{"compound": "Zr3MoAu2", "space_group": "P4/mmm", "system": "on the lattice of Zr3MoRh2", "method": "DFT (r2SCAN)", "ρλ product along [001] [10⁻¹⁶ Ω m²]": 11.71}
{"compound": "Heusler Co2MnGa", "space_group": "Fm-3m, cubic", "system": "+4.5% uniaxial strain parallel to [111]", "method": "DFT-LDA", "DOS within ~0.2 eV of EF [states/eV per atom]": 0.547, "⟨vF⟩ [10⁵ m/s]": 1.825, "spin polarization near the Fermi level [%]": 83.08, "maximum spin magnetic moment on a single atom [Bohr magnetons]": 2.540, "total energy per atom referenced to zero strain [meV/atom]": 23.51, "uniaxial stress (+ tensile, − compressive) [GPa]": 14.76, "experimental value": "unstrained Co2MnGa (L21, Fm-3m): ordered moment = 3 μB (for Mn)"}
{"compound": "gadolinium rubidium sulfide GdRbS2", "space_group": "R-3m, rhombohedral", "method": "B1WC", "net spin moment [μB/atom]": 1.75}
{"compound": "YCuMg5 intermetallic", "space_group": "P4/mmm, tetragonal", "method": "hybrid DFT (HSE06)", "DOS within ~0.2 eV of EF [states/eV per atom]": 0.528, "shear modulus (VRH average) [GPa]": 24.30, "aggregate Young's modulus Y (VRH) [GPa]": 61.35, "C11 [GPa]": 60.03, "C12 [GPa]": 40.47, "C13 [GPa]": 26.65}
{"compound": "Hf2WS3Te3", "space_group": "P3m1", "method": "r2SCAN+rVV10", "C33 [GPa]": 40.87, "C44 [GPa]": 13.20, "ν_VRH": 0.218}
{"compound": "TaW3", "space_group": "P2/m", "method": "MACE-MPA-0 (machine-learned potential)", "bulk modulus B [GPa]": 336}
{"compound": "SrHfP2O8", "space_group": "C2/m, monoclinic", "method": "hybrid DFT (HSE06)", "theoretical smallest valence-to-conduction band gap at the same k-point [eV]": 6.630}
{"compound": "antiperovskite Mn4N", "method": "HSE03", "lowest zone-center optical phonon frequency (negative if imaginary) [cm-1]": 197.9}
{"compound": "WRh2Al", "space_group": "I4/mmm", "method": "HISS", "theoretical E_gap [eV]": 0.00}
{"compound": "NbSiP", "space_group": "P4/nmm", "method": "hybrid DFT (HSE06)", "remark": "without LO-TO splitting", "highest phonon wavenumber at q = 0 (without LO–TO splitting) [cm-1]": 474}
{"compound": "Sn2CGe", "space_group": "P63mc", "system": "-1.2% biaxial strain in the (10-10) plane", "method": "hybrid DFT (HSE06)", "cell volume per atom [A^3/atom]": 21.5}
{"compound": "titanium indium nitride Ti2InN", "space_group": "R-3m, rhombohedral", "method": "rev-vdW-DF2", "cell volume per atom [A^3/atom]": 14.6}